According to PET-OMat-S (machine-learned potential), the Sc-Cd compound Sc2Cd (space group Cmcm, no. 63) has a lowest optical phonon at the zone centre (negative if imaginary) of 42.34 cm⁻¹.

At the PBEsol level, the Mg-Sc compound Mg3Sc2 (space group R-3m, no. 166) shows a lowest optical phonon at the zone centre (negative if imaginary) of 62.12 cm⁻¹.

According to PBEsol, MgS (magnesium sulfide) (space group R3m, no. 160) (lattice fixed to that of MgSe) (remark: doubtful: two programs disagree under PBEsol) has a lowest optical phonon at the zone centre (negative if imaginary) of 84.10 cm⁻¹.

At the PBEsol level, Ti4Pt4In2BiSb (space group I-4, no. 82) (uniaxially strained by +1.5% along [110]) shows a lowest optical phonon at the zone centre (negative if imaginary) of 71.75 cm⁻¹.

At the PBEsol level, Ba4Nb2O9 (barium niobium oxide) (space group P63/m, no. 176) shows a lowest optical phonon at the zone centre (negative if imaginary) of 40.42 cm⁻¹, a mean electronic relative permittivity of 4.084, a long-wavelength refractive index (mean over directions) of 2.021 and a birefringence (extraordinary less ordinary index) of -0.133.

At the PET-OMat-S (machine-learned potential) level, the Mo-Ni-Ga compound MoNiGa (space group Imma, no. 74) shows a lowest optical phonon at the zone centre (negative if imaginary) of 85.26 cm⁻¹.

According to PET-OMat-S (machine-learned potential), WTiC2 (tungsten titanium carbide) (space group P31m, no. 157) has a lowest optical phonon at the zone centre (negative if imaginary) of 118.4 cm⁻¹.

At the PBEsol level, the Ru-Ni-Al compound RuNi3Al4 (space group Im-3m, no. 229) shows a lowest optical phonon at the zone centre (negative if imaginary) of 116.4 cm⁻¹, an electron-phonon coupling constant λ of 0.256 and an electrons' mean free path at 300 K of 9.353 nm.

According to PBEsol, AlBN2 (space group Pmc21, no. 26) (at 2 GPa) has a lowest optical phonon at the zone centre (negative if imaginary) of 251.0 cm⁻¹, a mean lattice thermal conductivity at 300 K of 81.87 W/(m K) and a mean lattice thermal conductivity at 300 K with a single isotope of each element of 83.24 W/(m K).

According to PBEsol, the Mn-Co-Sn compound MnCo2Sn (space group Fm-3m, no. 225) (shear strain of +3.38% between the [110] and [001] directions) has a lowest optical phonon at the zone centre (negative if imaginary) of 200.1 cm⁻¹.

At the PBEsol level, CoS (cobalt sulfide) (space group P63/mmc, no. 194) (lattice fixed to that of TaS) shows a lowest optical phonon at the zone centre (negative if imaginary) of -193.3 cm⁻¹.

At the PBEsol level, the Ba-Ni-Cu compound Ba2NiCu (space group R3m, no. 160) shows a lowest optical phonon at the zone centre (negative if imaginary) of 48.65 cm⁻¹, a resistivity from phonons at 300 K (in the basal plane) of 49.54 μΩ cm, a resistivity from phonons at 300 K (along c) of 50.44 μΩ cm, an electron-phonon coupling constant λ of 0.484 and an electrons' mean free path at 300 K of 3.985 nm.

At the Stillinger-Weber (force field) level, Hg2Zn2Se3Te (space group Cm) shows a lowest optical phonon at the zone centre (negative if imaginary) of 54.24 cm⁻¹.

According to PET-MAD-S 1.6 (machine-learned potential), Au2Ag8InSb (gold silver indium antimonide) (space group C2/m, no. 12) has a lowest optical phonon at the zone centre (negative if imaginary) of 52.51 cm⁻¹.

According to PBEsol, half-Heusler TiPtGe (space group F-43m, no. 216) has a lowest optical phonon at the zone centre (negative if imaginary) of 199.4 cm⁻¹.

At the r²SCAN level, InGa6As5Sb2 (space group Imm2, no. 44) ((001) in-plane biaxial strain of -1%) shows a lowest optical phonon at the zone centre (negative if imaginary) of 33.61 cm⁻¹.